Calculated properties

At the DFT-r2SCAN level, W5Ge3 in P63/mcm (+1% biaxial strain in the (10-10) plane, other dimensions held) shows a calculated VBM–CBM gap of 0.00 eV.